DFT results

DD-r2SCAN gives Ni substituting for Zr (NiZr) in m-ZrO₂ (lowest-energy configuration for each charge state) (remark: the supercell may bias an open shell's anisotropy; not checked against measurements) a lowest principal value of the elastic dipole tensor for q = -2, EF = E_VBM (positive = expansive) of -4.5 eV, an intermediate principal double-force moment of the defect (elastic dipole, positive = expansive), charge -2, Fermi level at the top of the valence band of -0.1 eV and a largest principal value of the elastic dipole tensor in charge state -2 with the Fermi level at the VBM (positive for lattice expansion) of 7.6 eV.
DD-r2SCAN gives a vacant Ge site (VGe) in alpha-quartz GeO₂ (space group P3₁21) (lowest-energy configuration for each charge state) (remark: depends on the cell's size; not checked against measurements) a lowest principal value of the elastic dipole tensor for q = -2, EF = E_VBM (positive = expansive) of -23.4 eV, an intermediate principal double-force moment of the defect (elastic dipole, positive = expansive), charge -2, Fermi level at the top of the valence band of -2.7 eV and a largest principal value of the elastic dipole tensor in charge state -2 with the Fermi level at the VBM (positive for lattice expansion) of 2.4 eV.
DD-r2SCAN gives a complex of a substitutional B dopant and an interstitial O atom (B_Si–Oᵢ) in Si (lowest-energy configuration for each charge state) a lowest principal value of the elastic dipole tensor for q = -1, EF = E_VBM (positive = expansive) of -9.3 eV, an intermediate principal double-force moment of the defect (elastic dipole, positive = expansive), charge -1, Fermi level at the top of the valence band of -8.6 eV and a largest principal value of the elastic dipole tensor in charge state -1 with the Fermi level at the VBM (positive for lattice expansion) of 6.6 eV.
HSE06 hybrid DFT gives Rh substituting for In (RhIn) in bixbyite In₂O₃ (space group Ia3̄) (lowest-energy configuration for each charge state) (remark: the supercell may bias an open shell's anisotropy; not checked against measurements) a lowest principal value of the elastic dipole tensor for q = +1, EF = E_VBM (positive = expansive) of -8.3 eV, an intermediate principal double-force moment of the defect (elastic dipole, positive = expansive), charge +1, Fermi level at the top of the valence band of -7.2 eV and a largest principal value of the elastic dipole tensor in charge state +1 with the Fermi level at the VBM (positive for lattice expansion) of -6.0 eV.
HSE06 hybrid DFT predicts that Si on Hf's site in HfSiO4 (space group I41/amd) (in its lowest form at each charge) (remark: not checked against measurements) has a lowest principal value of the elastic dipole tensor for q = -2, EF = E_VBM (positive = expansive) of 12.1 eV, an intermediate principal double-force moment of the defect (elastic dipole, positive = expansive), charge -2, Fermi level at the top of the valence band of 16.1 eV and a largest principal value of the elastic dipole tensor in charge state -2 with the Fermi level at the VBM (positive for lattice expansion) of 19.0 eV.
HSE06 hybrid DFT predicts that a complex of an O interstitial and an O interstitial (Oᵢ–Oᵢ) in cubic Y₂O₃ (lowest-energy configuration for each charge state) (remark: the pair may not be bound; the supercell may bias an open shell's anisotropy; not checked against measurements) has a lowest principal value of the elastic dipole tensor for q = +2, EF = E_VBM (positive = expansive) of 11.4 eV, an intermediate principal double-force moment of the defect (elastic dipole, positive = expansive), charge +2, Fermi level at the top of the valence band of 19.0 eV and a largest principal value of the elastic dipole tensor in charge state +2 with the Fermi level at the VBM (positive for lattice expansion) of 24.7 eV.
HSE06 hybrid DFT predicts that a complex of N substituting for O and a vacant O site (NO–VO) in sapphire (Al₂O₃) (minimum-energy geometry along the jump path) (remark: a rival form or path lies close; not checked against measurements) has a lowest principal value of the elastic dipole tensor for q = -1, EF = E_VBM (positive = expansive) of -2.9 eV, an intermediate principal double-force moment of the defect (elastic dipole, positive = expansive), charge -1, Fermi level at the top of the valence band of 3.2 eV and a largest principal value of the elastic dipole tensor in charge state -1 with the Fermi level at the VBM (positive for lattice expansion) of 8.6 eV.
HSE06 hybrid DFT predicts that Os substituting for Si (OsSi) in 4H-SiC (lowest-energy configuration for each charge state) (remark: not checked against measurements) has a lowest principal value of the elastic dipole tensor for q = +1, EF = E_VBM (positive = expansive) of 3.9 eV, an intermediate principal double-force moment of the defect (elastic dipole, positive = expansive), charge +1, Fermi level at the top of the valence band of 9.2 eV and a largest principal value of the elastic dipole tensor in charge state +1 with the Fermi level at the VBM (positive for lattice expansion) of 10.9 eV.
HSE06 hybrid DFT predicts that interstitial Mg in alpha-quartz SiO2 (space group P3221) (in the lowest form on its migration path) (remark: not checked against measurements) has a lowest principal value of the elastic dipole tensor for q = +2, EF = E_VBM (positive = expansive) of -3.7 eV, an intermediate principal double-force moment of the defect (elastic dipole, positive = expansive), charge +2, Fermi level at the top of the valence band of -1.3 eV and a largest principal value of the elastic dipole tensor in charge state +2 with the Fermi level at the VBM (positive for lattice expansion) of 3.6 eV.
r2SCAN meta-GGA gives Ge substituting for Hf (GeHf) in HfZrO₄ (space group Pc) (ordered alloy, ground-state structure in each charge state) (remark: the supercell may bias an open shell's anisotropy; not checked against measurements) a lowest principal value of the elastic dipole tensor for q = +1, EF = E_VBM (positive = expansive) of -5.3 eV, an intermediate principal double-force moment of the defect (elastic dipole, positive = expansive), charge +1, Fermi level at the top of the valence band of -1.5 eV and a largest principal value of the elastic dipole tensor in charge state +1 with the Fermi level at the VBM (positive for lattice expansion) of 5.3 eV.
r2SCAN meta-GGA predicts that Ti substituting for La (TiLa) in hexagonal La₂O₃ (space group P3̄m1) (lowest-energy configuration for each charge state) (remark: not checked against measurements) has a lowest principal value of the elastic dipole tensor for q = +1, EF = E_VBM (positive = expansive) of -7.7 eV, an intermediate principal double-force moment of the defect (elastic dipole, positive = expansive), charge +1, Fermi level at the top of the valence band of -7.7 eV and a largest principal value of the elastic dipole tensor in charge state +1 with the Fermi level at the VBM (positive for lattice expansion) of 3.4 eV.
DD-r2SCAN predicts that a vacant N site (VN) in GaN (lowest-energy configuration for each charge state) (remark: not checked against measurements) has a lowest principal value of the elastic dipole tensor for q = +3, EF = E_VBM (positive = expansive) of 8.2 eV, an intermediate principal double-force moment of the defect (elastic dipole, positive = expansive), charge +3, Fermi level at the top of the valence band of 19.1 eV and a largest principal value of the elastic dipole tensor in charge state +3 with the Fermi level at the VBM (positive for lattice expansion) of 19.1 eV.
r2SCAN meta-GGA gives an interstitial Mg atom (Mgᵢ) in rutile SnO₂ (space group P4₂/mnm) (minimum-energy geometry along the jump path) (remark: not checked against measurements) a lowest principal value of the elastic dipole tensor for q = +2, EF = E_VBM (positive = expansive) of 3.1 eV, an intermediate principal double-force moment of the defect (elastic dipole, positive = expansive), charge +2, Fermi level at the top of the valence band of 7.9 eV and a largest principal value of the elastic dipole tensor in charge state +2 with the Fermi level at the VBM (positive for lattice expansion) of 15.7 eV.
DD-r2SCAN gives a complex of F substituting for O and Mg substituting for Ga (FO–MgGa) in beta-Ga₂O₃ (lowest-energy configuration for each charge state) (remark: not checked against measurements) a lowest principal elastic dipole moment at charge 0 (positive sign: defect expands the lattice) of 3.1 eV, a median of the three elastic dipole tensor eigenvalues for the defect with charge 0 (positive when the crystal tends to expand) of 3.8 eV and a largest eigenvalue of the defect force-dipole tensor at charge 0 (positive when the defect expands the lattice) of 5.5 eV.
HSE06 hybrid DFT predicts that a complex of Sn substituting for In and a vacant Zn site (SnIn–VZn) in InGaZnO₄ (space group P2/m) (chemically ordered cations, lowest-energy relaxed structure in each charge state) (remark: not checked against measurements) has a lowest principal value of the elastic dipole tensor for q = -1, EF = E_VBM (positive = expansive) of -4.7 eV, an intermediate principal double-force moment of the defect (elastic dipole, positive = expansive), charge -1, Fermi level at the top of the valence band of -1.3 eV and a largest principal value of the elastic dipole tensor in charge state -1 with the Fermi level at the VBM (positive for lattice expansion) of -0.8 eV.
DD-r2SCAN predicts that a substitutional Y dopant (YGe) in Ge (lowest-energy configuration for each charge state) has a lowest principal value of the elastic dipole tensor for q = -1, EF = E_VBM (positive = expansive) of 0.6 eV, an intermediate principal double-force moment of the defect (elastic dipole, positive = expansive), charge -1, Fermi level at the top of the valence band of 7.8 eV and a largest principal value of the elastic dipole tensor in charge state -1 with the Fermi level at the VBM (positive for lattice expansion) of 7.8 eV.
r2SCAN meta-GGA gives an interstitial F atom (Fᵢ) in zinc blende SiGe (ordered alloy, ground-state structure in each charge state) (remark: not checked against measurements) a lowest principal value of the elastic dipole tensor for q = -1, EF = E_VBM (positive = expansive) of 1.6 eV, an intermediate principal double-force moment of the defect (elastic dipole, positive = expansive), charge -1, Fermi level at the top of the valence band of 4.3 eV and a largest principal value of the elastic dipole tensor in charge state -1 with the Fermi level at the VBM (positive for lattice expansion) of 4.3 eV.
r2SCAN meta-GGA gives an interstitial B atom (Bᵢ) in monoclinic HfO₂ (space group P2₁/c) (lowest-energy configuration for each charge state) (remark: not checked against measurements) a lowest principal value of the elastic dipole tensor for q = +3, EF = E_VBM (positive = expansive) of -3.6 eV, an intermediate principal double-force moment of the defect (elastic dipole, positive = expansive), charge +3, Fermi level at the top of the valence band of 14.0 eV and a largest principal value of the elastic dipole tensor in charge state +3 with the Fermi level at the VBM (positive for lattice expansion) of 17.7 eV.
HSE06 hybrid DFT gives Fe substituting for Ti (FeTi) in anatase TiO₂ (lowest-energy configuration for each charge state) (remark: the supercell may bias an open shell's anisotropy; not checked against measurements) a lowest principal elastic dipole moment at charge 0 (positive sign: defect expands the lattice) of -3.0 eV, a median of the three elastic dipole tensor eigenvalues for the defect with charge 0 (positive when the crystal tends to expand) of 1.0 eV and a largest eigenvalue of the defect force-dipole tensor at charge 0 (positive when the defect expands the lattice) of 1.0 eV.
DD-r2SCAN gives an interstitial H atom (Hᵢ) in GaP (lowest-energy configuration for each charge state) (remark: not checked against measurements) a lowest principal value of the elastic dipole tensor for q = +1, EF = E_VBM (positive = expansive) of 4.9 eV, an intermediate principal double-force moment of the defect (elastic dipole, positive = expansive), charge +1, Fermi level at the top of the valence band of 4.9 eV and a largest principal value of the elastic dipole tensor in charge state +1 with the Fermi level at the VBM (positive for lattice expansion) of 9.7 eV.
HSEsol predicts that a complex of a vacant Mg site and a vacant Mg site (VMg–VMg) in MgO (lowest-energy configuration for each charge state) (remark: the supercell may bias an open shell's anisotropy; not checked against measurements) has a lowest principal value of the elastic dipole tensor for q = -2, EF = E_VBM (positive = expansive) of 2.4 eV, an intermediate principal double-force moment of the defect (elastic dipole, positive = expansive), charge -2, Fermi level at the top of the valence band of 7.5 eV and a largest principal value of the elastic dipole tensor in charge state -2 with the Fermi level at the VBM (positive for lattice expansion) of 11.2 eV.
r2SCAN meta-GGA gives Ge on Al's site next to a vacancy of Al in wurtzite AlN (space group P63mc) (in its lowest form at each charge) (remark: not checked against measurements) a lowest principal value of the elastic dipole tensor for q = -2, EF = E_VBM (positive = expansive) of -8.0 eV, an intermediate principal double-force moment of the defect (elastic dipole, positive = expansive), charge -2, Fermi level at the top of the valence band of 16.2 eV and a largest principal value of the elastic dipole tensor in charge state -2 with the Fermi level at the VBM (positive for lattice expansion) of 16.5 eV.
GGA-PBEsol predicts that As on Si's site in MnP-type NiSi (space group Pnma) (remark: not checked against measurements) has a lowest eigenvalue of the elastic dipole tensor (positive for lattice expansion) of 3.3 eV, a middle principal value of the elastic dipole tensor Pij (positive = expands the crystal) of 4.4 eV and a P1 (elastic dipole principal values ordered P1 ≥ P2 ≥ P3, positive for dilatation of the crystal) of 4.5 eV.
GGA-PBEsol predicts that Cu substituting for Sc (CuSc) in L12 Al₃Sc (remark: not checked against measurements) has a lowest eigenvalue of the elastic dipole tensor (positive for lattice expansion) of -2.3 eV, a middle principal value of the elastic dipole tensor Pij (positive = expands the crystal) of -2.3 eV and a P1 (elastic dipole principal values ordered P1 ≥ P2 ≥ P3, positive for dilatation of the crystal) of -1.1 eV.
HSE06 hybrid DFT gives O on As's site in zinc-blende AlAs (space group F-43m) (in its lowest form at each charge) (remark: not checked against measurements) a lowest principal value of the elastic dipole tensor for q = +1, EF = E_VBM (positive = expansive) of -13.7 eV, an intermediate principal double-force moment of the defect (elastic dipole, positive = expansive), charge +1, Fermi level at the top of the valence band of -13.7 eV and a largest principal value of the elastic dipole tensor in charge state +1 with the Fermi level at the VBM (positive for lattice expansion) of -0.8 eV.
r2SCAN meta-GGA gives a vacancy of Ga in CuAu-I ordered InGaAs2 (space group P-4m2) (an ordered alloy, in its lowest form at each charge) (remark: not checked against measurements) a lowest principal value of the elastic dipole tensor for q = -2, EF = E_VBM (positive = expansive) of -8.8 eV, an intermediate principal double-force moment of the defect (elastic dipole, positive = expansive), charge -2, Fermi level at the top of the valence band of -5.3 eV and a largest principal value of the elastic dipole tensor in charge state -2 with the Fermi level at the VBM (positive for lattice expansion) of -2.7 eV.
r2SCAN meta-GGA predicts that a complex of N substituting for O and a vacant O site (NO–VO) in ZnO (minimum-energy geometry along the jump path) (remark: a rival form or path lies close; not checked against measurements) has a lowest principal value of the elastic dipole tensor for q = +1, EF = E_VBM (positive = expansive) of 9.6 eV, an intermediate principal double-force moment of the defect (elastic dipole, positive = expansive), charge +1, Fermi level at the top of the valence band of 11.7 eV and a largest principal value of the elastic dipole tensor in charge state +1 with the Fermi level at the VBM (positive for lattice expansion) of 12.6 eV.